Calculated properties

At the HSE06 level, the vacancy–vacancy complex (VO–VO) in m-zirconium oxide (charge -1, spin 1/2, on the O site with 4 Zr at a mean 2.21 Å and the O site with 4 Zr at a mean 2.21 Å, about Ci symmetry, nucleus: Zr with 6 O at 2.05 to 2.29 Å, 3.36 Å from the atom with the most spin, mean of 2 alike) (remark: hardly checked against measurements for such a metal; much of the isotropic part may be the PAW potential's error; the isotropic part is numerically unsure by about 3 MHz; the orbital term is left out, and may be large; the isotropic part lacks core polarization) shows a principal ⁹¹Zr hyperfine value (smallest in size) of 9.57 MHz, a principal ⁹¹Zr hyperfine value (middle in size) of 17.4 MHz and a principal ⁹¹Zr hyperfine value (largest in size) of 21.1 MHz.
According to HSE06, a Hf-site vacancy (VHf) in ordered Hf0.5Zr0.5O2 in Pc (polar orthorhombic phase, Hf and Zr in alternate (001) planes, charge -1, spin 1/2, about C1 symmetry, nucleus: Zr with 7 O at 2.02 to 2.42 Å, 2.42 Å from the atom with the most spin) (remark: the state is in doubt; the isotropic part is numerically unsure by about 3 MHz; the isotropic part lacks core polarization) has a principal ⁹¹Zr hyperfine value (smallest in size) of 2.37 MHz, a principal ⁹¹Zr hyperfine value (middle in size) of -2.42 MHz and a principal ⁹¹Zr hyperfine value (largest in size) of 2.42 MHz.